Relaxed structures from a DFT study of Cu on Al's site at the Al core of the 30° Shockley partial in AlSb (F-43m)

They can include metastable forms and reference structures, such as a clean host or a free molecule. Learned potentials proposed many of the starting structures, and made any amorphous part.

The defect in the dipole's cell (Al287CuSb288), relaxed in r2SCAN:
576
Lattice="23.3494 -21.4254 1.0394 22.1577 21.4254 -0.9375 0 0 17.4789" pbc="T T T"
Sb 13.611 10.246 -0.396
Al 16.153 11.131 -0.266
Al 31.295 11.142 -0.334
Sb 18.732 6.686 -0.207
Sb 26.314 6.67 -0.166
Al 21.262 7.566 -0.169
Al 28.83 7.555 -0.224
Sb 21.229 10.24 -0.192
Sb 28.791 10.227 -0.239
Al 23.754 11.124 -0.185
Sb 16.179 13.811 -0.247
Sb 23.752 13.8 -0.155
Al 18.717 14.7 -0.169
Al 26.271 14.688 -0.186
Sb 23.879 3.107 -0.075
Al 18.805 4.014 -0.13
Al 26.393 3.997 -0.095
Sb 18.784 17.377 -0.088
Sb 26.295 17.364 -0.108
Al 21.323 18.282 -0.055
Sb 14.12 -0.487 0.136
Sb 21.501 -0.449 0.071
Sb 29.254 -0.435 0.116
Al 24.015 0.436 0.063
Al 16.577 0.458 0.053
Al 31.819 0.492 0.092
Al 21.654 -3.12 0.192
Al 14.143 -3.168 0.297
Al 29.305 -3.112 0.288
Sb 31.912 -7.564 0.433
Sb 34.475 -3.907 0.45
Al 11.685 -6.866 0.493
Al 34.44 -6.609 0.537
Sb 11.712 -4.236 0.502
Sb 9.135 -7.628 0.635
Al 6.641 -3.152 0.764
Al 37.05 -3.044 0.851
Sb 6.692 -0.459 0.924
Al 4.241 0.484 1.032
Sb 44.893 -0.463 1.145
Sb 37.104 -0.39 1.171
Al 42.393 0.445 1.198
Sb 4.606 3.14 1.308
Al 7.174 4.009 1.388
Sb 7.236 6.688 1.493
Al 37.594 4.127 1.593
Sb 37.639 6.78 1.64
Al 9.788 7.543 1.704
Sb 12.441 3.073 1.825
Al 32.59 7.628 1.799
Sb 32.568 10.287 1.826
Al 12.343 11.166 1.765
Sb 35.155 3.198 1.915
Sb 14.912 6.681 1.872
Sb 17.428 10.248 1.934
Sb 10.434 -0.669 1.99
Al 14.97 4.005 1.957
Al 30.161 4.007 2.031
Sb 22.528 6.673 2.025
Sb 30.099 6.683 1.953
Al 17.449 7.57 1.964
Al 25.05 7.557 2.018
Sb 25.013 10.23 1.997
Al 19.962 11.132 1.99
Al 27.531 11.115 1.953
Sb 19.975 13.809 2.019
Sb 27.52 13.786 1.981
Al 22.503 14.698 2.04
Sb 20.081 3.116 2.078
Sb 27.658 3.108 2.094
Al 22.603 4.001 2.096
Sb 22.555 17.374 2.124
Al 25.079 18.28 2.105
Sb 25.319 -0.457 2.241
Al 27.833 0.437 2.215
Al 22.923 -17.39 2.338
Sb 17.737 -0.448 2.298
Al 12.82 0.447 2.252
Al 20.246 0.448 2.255
Sb 20.408 -18.299 2.367
Sb 22.993 -14.713 2.43
Al 25.52 -13.822 2.445
Sb 22.938 -4.01 2.384
Al 17.881 -3.12 2.406
Al 25.461 -3.127 2.396
Al 17.989 -13.785 2.491
Sb 17.987 -11.118 2.525
Sb 25.549 -11.143 2.481
Al 28.081 -10.258 2.533
Al 20.502 -10.237 2.478
Sb 20.477 -7.566 2.464
Sb 28.08 -7.577 2.51
Al 15.422 -6.703 2.545
Al 22.997 -6.682 2.452
Sb 15.38 -4.028 2.497
Sb 30.594 -4.002 2.509
Sb 32.976 -0.422 2.478
Cu 35.206 0.732 2.495
Al 30.615 -6.684 2.594
Al 10.398 -3.283 2.614
Al 33.14 -3.096 2.61
Sb 33.164 -11.186 2.695
Al 12.936 -10.283 2.666
Sb 12.922 -7.62 2.704
Sb 35.712 -7.564 2.747
Al 7.873 -6.758 2.836
Sb 7.884 -4.093 2.898
Al 38.258 -6.697 2.963
Sb 38.312 -4.018 3.026
Al 8.158 0.456 2.994
Al 40.869 -3.137 3.137
Sb 3.072 -0.462 3.226
Sb 41.078 -0.461 3.336
Al 38.567 0.437 3.292
Al 0.577 0.456 3.281
Sb 8.501 3.081 3.557
Sb 38.825 3.112 3.701
Al 36.366 7.624 3.843
Al 11.079 3.909 3.943
Sb 11.075 6.612 3.919
Al 33.845 4.225 3.969
Sb 33.821 6.854 4
Al 13.611 7.551 4.034
Sb 13.611 10.245 3.976
Al 31.31 11.139 4.036
Al 28.834 7.571 4.14
Sb 28.797 10.242 4.129
Al 16.149 11.141 4.107
Sb 16.167 13.827 4.124
Sb 16.26 3.113 4.184
Sb 31.412 3.126 4.214
Al 18.796 4.002 4.244
Sb 18.726 6.677 4.165
Sb 26.321 6.672 4.201
Al 21.257 7.562 4.203
Sb 21.231 10.238 4.177
Al 23.757 11.125 4.185
Sb 23.765 13.803 4.213
Al 18.708 14.706 4.203
Al 26.287 14.695 4.184
Sb 23.878 3.109 4.292
Al 26.388 3.999 4.27
Sb 18.761 17.384 4.287
Sb 26.339 17.375 4.259
Al 21.298 18.282 4.317
Sb 21.545 -0.452 4.429
Al 24.051 0.439 4.417
Sb 24.162 -18.292 4.521
Al 26.698 -17.389 4.541
Sb 28.98 -0.475 4.464
Al 16.413 0.45 4.45
Al 31.45 0.434 4.465
Al 19.161 -17.395 4.569
Sb 26.777 -14.713 4.634
Al 21.732 -13.82 4.623
Sb 24.258 -7.581 4.647
Sb 19.154 -4.015 4.588
Sb 26.732 -4.028 4.606
Al 21.666 -3.123 4.56
Sb 13.882 -0.469 4.562
Sb 19.217 -14.715 4.657
Al 29.316 -13.83 4.707
Sb 21.751 -11.143 4.66
Sb 29.354 -11.148 4.732
Al 24.275 -10.256 4.662
Al 16.721 -10.248 4.721
Sb 16.699 -7.579 4.715
Al 19.212 -6.688 4.651
Al 26.787 -6.701 4.68
Al 14.1 -3.138 4.671
Al 29.26 -3.136 4.654
Sb 14.214 -11.148 4.82
Sb 31.908 -7.573 4.805
Sb 34.476 -3.966 4.83
Al 31.894 -10.265 4.856
Al 11.626 -6.694 4.872
Al 34.448 -6.659 4.913
Sb 11.591 -3.996 4.887
Sb 9.13 -7.618 5.007
Al 6.707 -3.158 5.13
Al 34.849 0.728 5.082
Al 37.031 -3.095 5.195
Sb 6.971 -0.475 5.235
Al 4.44 0.452 5.363
Sb 44.78 -0.458 5.529
Sb 37.244 -0.414 5.47
Al 42.271 0.453 5.576
Sb 4.637 3.124 5.668
Al 7.194 4 5.738
Al 37.58 4.057 5.893
Sb 7.247 6.682 5.851
Sb 37.611 6.725 6
Sb 35.066 3.217 6.076
Al 9.794 7.543 6.067
Al 12.345 11.161 6.14
Sb 12.403 3.047 6.22
Sb 14.902 6.663 6.248
Al 32.575 7.638 6.219
Sb 32.564 10.295 6.219
Al 14.951 3.98 6.337
Sb 30.083 6.695 6.327
Al 17.441 7.56 6.334
Sb 17.426 10.24 6.299
Al 27.531 11.109 6.327
Sb 20.088 3.115 6.447
Al 30.135 4.023 6.374
Sb 22.532 6.672 6.394
Al 25.053 7.554 6.386
Sb 25.013 10.227 6.367
Al 19.961 11.127 6.358
Sb 19.977 13.805 6.381
Sb 27.516 13.78 6.358
Al 22.506 14.698 6.403
Sb 27.638 3.108 6.468
Al 22.609 3.999 6.468
Sb 22.562 17.375 6.479
Al 25.086 18.285 6.457
Sb 17.767 -0.454 6.601
Sb 25.261 -0.466 6.643
Sb 32.9 -0.414 6.573
Al 20.268 0.447 6.59
Al 27.755 0.436 6.637
Sb 20.381 -18.299 6.746
Al 22.904 -17.392 6.715
Sb 22.982 -14.715 6.802
Al 25.509 -13.819 6.818
Sb 20.465 -7.578 6.841
Al 22.986 -6.694 6.827
Sb 15.382 -4.035 6.839
Sb 22.925 -4.02 6.761
Al 17.883 -3.125 6.761
Al 25.446 -3.136 6.772
Al 12.672 0.429 6.807
Al 17.964 -13.813 6.853
Sb 17.971 -11.14 6.897
Sb 25.543 -11.143 6.851
Al 20.489 -10.253 6.85
Al 28.077 -10.26 6.906
Sb 28.076 -7.58 6.88
Al 15.427 -6.708 6.901
Sb 30.578 -4.005 6.872
Al 33.11 -3.074 6.923
Al 12.935 -10.287 7.005
Sb 12.925 -7.626 7
Al 30.611 -6.688 6.964
Sb 33.166 -11.187 7.064
Sb 35.712 -7.57 7.132
Al 7.869 -6.769 7.217
Al 10.375 -3.28 7.191
Al 38.249 -6.674 7.336
Sb 7.864 -4.108 7.305
Sb 38.283 -3.981 7.419
Al 40.845 -3.121 7.512
Sb 3.107 -0.454 7.511
Al 8.003 0.484 7.55
Al 0.603 0.457 7.581
Sb 40.939 -0.435 7.731
Sb 10.373 -0.662 7.806
Al 38.402 0.505 7.817
Sb 8.464 3.112 7.949
Sb 38.747 3.158 8.093
Al 36.36 7.609 8.21
Al 11.057 3.925 8.325
Al 33.854 4.028 8.342
Sb 11.066 6.623 8.292
Sb 33.855 6.707 8.349
Sb 13.613 10.244 8.348
Al 13.607 7.552 8.405
Al 31.294 11.141 8.415
Sb 18.735 6.684 8.533
Al 28.824 7.558 8.523
Sb 21.231 10.239 8.547
Sb 28.79 10.229 8.506
Al 16.152 11.141 8.468
Sb 16.174 13.827 8.481
Sb 16.284 3.114 8.552
Sb 31.374 3.137 8.567
Al 18.809 4.012 8.613
Sb 26.311 6.668 8.578
Al 21.265 7.564 8.573
Al 23.756 11.122 8.556
Sb 23.753 13.798 8.584
Al 18.715 14.708 8.563
Al 26.272 14.687 8.555
Sb 18.777 17.387 8.638
Sb 26.296 17.363 8.63
Al 31.582 0.481 8.72
Sb 23.874 3.104 8.67
Al 26.387 3.996 8.652
Al 21.316 18.288 8.675
Sb 21.492 -0.454 8.818
Sb 29.085 -0.459 8.797
Al 24.003 0.433 8.815
Al 16.582 0.457 8.797
Sb 24.171 -18.294 8.879
Al 19.121 -17.397 8.94
Al 26.708 -17.392 8.896
Al 21.649 -3.125 8.933
Sb 14.125 -0.487 8.879
Sb 19.2 -14.718 9.027
Sb 26.781 -14.715 8.994
Al 21.721 -13.825 8.993
Sb 21.748 -11.148 9.03
Al 24.272 -10.258 9.033
Sb 24.261 -7.582 9.016
Al 19.195 -6.69 9.024
Al 26.789 -6.697 9.049
Sb 19.135 -4.015 8.961
Sb 26.737 -4.022 8.974
Al 14.145 -3.169 9.039
Al 29.265 -3.127 9.023
Al 29.323 -13.84 9.07
Sb 29.357 -11.155 9.099
Al 16.705 -10.257 9.091
Sb 16.68 -7.583 9.088
Sb 14.189 -11.144 9.187
Al 31.896 -10.264 9.224
Sb 31.907 -7.57 9.174
Al 11.686 -6.867 9.236
Sb 11.714 -4.237 9.244
Sb 34.455 -3.92 9.181
Al 34.439 -6.624 9.277
Sb 9.136 -7.629 9.381
Al 6.642 -3.153 9.504
Al 37.017 -3.06 9.62
Sb 6.692 -0.46 9.66
Al 4.241 0.484 9.763
Sb 44.847 -0.453 9.857
Al 42.333 0.454 9.894
Sb 37.158 -0.394 10.032
Sb 4.607 3.14 10.047
Al 7.176 4.009 10.127
Sb 7.237 6.688 10.233
Al 37.565 4.083 10.333
Sb 37.615 6.744 10.381
Al 9.789 7.545 10.444
Al 32.595 7.603 10.548
Al 12.343 11.169 10.507
Sb 12.443 3.073 10.566
Sb 35.063 3.251 10.554
Sb 14.914 6.681 10.614
Sb 32.573 10.267 10.569
Sb 10.434 -0.669 10.732
Al 14.972 4.004 10.698
Sb 30.098 6.678 10.697
Al 17.45 7.572 10.7
Sb 17.429 10.25 10.666
Sb 25.014 10.228 10.74
Al 19.962 11.135 10.726
Al 27.533 11.112 10.7
Sb 27.52 13.784 10.724
Sb 20.086 3.115 10.823
Sb 27.66 3.103 10.841
Al 22.61 3.998 10.846
Al 30.163 4.003 10.787
Sb 22.532 6.671 10.769
Al 25.054 7.554 10.765
Sb 19.973 13.812 10.752
Al 22.502 14.702 10.775
Al 25.077 18.283 10.839
Sb 32.733 -0.458 10.942
Sb 22.552 17.379 10.855
Sb 25.312 -0.461 10.996
Sb 17.744 -0.449 11.043
Al 12.82 0.447 10.993
Al 20.255 0.447 11.008
Al 27.823 0.432 10.981
Sb 20.379 -18.297 11.098
Al 22.905 -17.394 11.071
Sb 22.931 -4.015 11.126
Al 17.883 -3.122 11.148
Al 25.454 -3.132 11.141
Sb 22.983 -14.718 11.166
Al 17.969 -13.806 11.23
Al 25.512 -13.827 11.183
Sb 25.542 -11.15 11.22
Al 20.491 -10.249 11.218
Sb 20.47 -7.575 11.204
Sb 28.069 -7.587 11.249
Al 22.99 -6.689 11.193
Sb 15.381 -4.031 11.238
Sb 30.563 -4.019 11.244
Sb 17.975 -11.135 11.264
Al 28.075 -10.265 11.272
Al 15.422 -6.707 11.286
Al 30.602 -6.696 11.335
Al 33.09 -3.087 11.304
Sb 33.165 -11.184 11.435
Al 12.938 -10.293 11.407
Sb 12.923 -7.629 11.444
Al 10.398 -3.284 11.354
Al 35.058 0.714 11.375
Sb 35.713 -7.559 11.49
Al 7.873 -6.759 11.58
Sb 7.884 -4.094 11.639
Al 38.262 -6.698 11.702
Al 8.155 0.456 11.732
Sb 38.32 -4.019 11.775
Al 40.881 -3.14 11.877
Sb 3.062 -0.459 11.95
Al 0.564 0.459 11.994
Sb 41.144 -0.47 12.086
Al 38.65 0.41 12.16
Sb 8.5 3.081 12.296
Sb 38.8 3.106 12.459
Al 36.372 7.611 12.594
Al 11.078 3.909 12.682
Sb 11.074 6.613 12.658
Sb 33.837 6.812 12.744
Sb 13.61 10.247 12.717
Al 33.882 4.172 12.77
Al 13.609 7.553 12.773
Al 16.151 11.135 12.841
Al 31.317 11.125 12.779
Sb 16.26 3.113 12.924
Sb 18.725 6.679 12.903
Sb 26.331 6.667 12.948
Al 21.256 7.564 12.942
Al 28.846 7.56 12.893
Sb 21.229 10.24 12.915
Sb 28.802 10.233 12.874
Al 23.755 11.128 12.924
Sb 16.173 13.816 12.859
Al 18.711 14.701 12.941
Al 26.284 14.698 12.922
Sb 23.894 3.108 13.042
Sb 31.44 3.104 12.955
Al 18.796 4.004 12.984
Al 26.409 3.991 13.028
Sb 23.761 13.806 12.95
Sb 18.77 17.377 13.026
Sb 26.335 17.379 12.996
Al 21.305 18.282 13.055
Sb 29.048 -0.462 13.211
Sb 21.566 -0.449 13.183
Al 16.412 0.449 13.191
Al 24.079 0.439 13.186
Al 31.549 0.414 13.173
Sb 24.154 -18.29 13.251
Al 19.141 -17.396 13.309
Al 26.693 -17.387 13.275
Sb 19.158 -4.015 13.329
Sb 26.738 -4.023 13.347
Al 21.67 -3.121 13.304
Sb 13.881 -0.47 13.302
Sb 19.212 -14.716 13.397
Sb 26.776 -14.711 13.371
Al 21.729 -13.821 13.361
Al 29.317 -13.827 13.446
Sb 21.75 -11.143 13.399
Al 24.274 -10.255 13.402
Sb 24.26 -7.579 13.386
Al 19.213 -6.688 13.392
Al 26.789 -6.697 13.42
Al 14.1 -3.14 13.411
Al 29.266 -3.128 13.4
Sb 29.357 -11.144 13.47
Al 16.722 -10.252 13.462
Sb 16.701 -7.582 13.455
Sb 31.917 -7.561 13.541
Sb 34.485 -3.907 13.545
Sb 14.217 -11.158 13.56
Al 31.899 -10.255 13.594
Al 11.626 -6.697 13.61
Al 34.451 -6.613 13.642
Sb 11.591 -3.999 13.626
Sb 9.133 -7.628 13.747
Al 6.703 -3.156 13.867
Al 37.076 -3.099 13.97
Sb 6.963 -0.472 13.971
Al 35.146 0.714 13.997
Al 4.429 0.455 14.095
Sb 44.823 -0.461 14.266
Al 42.33 0.455 14.325
Sb 37.476 -0.475 14.386
Sb 4.633 3.126 14.403
Al 7.191 4.001 14.476
Sb 7.246 6.683 14.589
Al 37.62 4.079 14.682
Sb 37.635 6.743 14.754
Al 9.793 7.546 14.805
Sb 35.134 3.231 14.9
Al 12.341 11.174 14.876
Sb 12.401 3.047 14.958
Sb 14.9 6.663 14.986
Al 32.601 7.61 14.969
Sb 17.425 10.239 15.038
Sb 32.574 10.273 14.96
Al 14.948 3.98 15.075
Al 30.19 3.995 15.138
Sb 22.532 6.674 15.132
Sb 30.106 6.673 15.074
Al 17.44 7.56 15.072
Al 25.054 7.556 15.125
Sb 25.012 10.229 15.105
Al 19.96 11.127 15.097
Al 27.531 11.11 15.065
Sb 19.977 13.804 15.123
Sb 27.514 13.781 15.096
Al 22.505 14.698 15.143
Sb 20.088 3.117 15.185
Sb 27.681 3.103 15.223
Al 22.61 4.001 15.207
Sb 22.561 17.375 15.22
Al 25.085 18.286 15.198
Sb 17.767 -0.453 15.34
Sb 33.021 -0.382 15.317
Al 20.268 0.449 15.33
Al 22.905 -17.387 15.449
Sb 25.34 -0.452 15.404
Al 27.865 0.435 15.416
Sb 20.384 -18.291 15.48
Sb 22.987 -14.71 15.538
Sb 22.94 -4.009 15.503
Al 17.883 -3.124 15.501
Al 25.464 -3.125 15.518
Al 12.667 0.428 15.544
Al 17.982 -13.798 15.6
Al 25.513 -13.814 15.555
Sb 17.983 -11.127 15.639
Sb 25.549 -11.136 15.589
Al 28.082 -10.251 15.645
Al 20.499 -10.242 15.591
Sb 20.475 -7.568 15.581
Sb 28.086 -7.57 15.618
Al 15.428 -6.708 15.64
Al 22.996 -6.683 15.567
Sb 15.382 -4.035 15.577
Sb 30.605 -3.989 15.608
Al 12.937 -10.288 15.742
Sb 12.925 -7.627 15.738
Al 30.622 -6.672 15.701
Al 33.14 -3.044 15.67
Sb 33.166 -11.183 15.802
Sb 35.709 -7.554 15.864
Al 10.372 -3.279 15.928
Al 7.867 -6.768 15.952
Sb 7.861 -4.107 16.042
Al 38.261 -6.705 16.081
Sb 38.314 -4.032 16.167
Al 40.867 -3.134 16.259
Sb 3.116 -0.454 16.254
Al 0.617 0.459 16.332
Al 7.997 0.484 16.288
Sb 10.367 -0.662 16.543
Sb 41.088 -0.458 16.505
Al 38.591 0.469 16.64
Sb 8.46 3.112 16.686
Sb 38.8 3.151 16.859
Sb 11.064 6.623 17.03
Al 36.373 7.631 16.955
Al 11.054 3.924 17.063
Sb 33.882 6.704 17.115
Al 13.604 7.553 17.142
Al 33.953 4.02 17.18
Sb 16.28 3.115 17.289
Sb 31.456 3.134 17.34
Sb 24.173 -18.29 17.615
Al 26.709 -17.389 17.634
Al 19.15 -17.386 17.691
Sb 26.783 -14.713 17.732
Al 21.737 -13.814 17.734
Sb 19.139 -4.009 17.699
Sb 26.768 -4.002 17.716
Sb 19.222 -14.707 17.771
Al 29.325 -13.837 17.809
Sb 29.359 -11.151 17.838
Sb 21.761 -11.136 17.77
Al 16.713 -10.247 17.832
Al 24.284 -10.246 17.773
Sb 16.685 -7.574 17.827
Sb 24.277 -7.568 17.756
Al 19.2 -6.683 17.762
Al 26.807 -6.681 17.789
Sb 14.196 -11.126 17.927
Al 31.898 -10.26 17.963
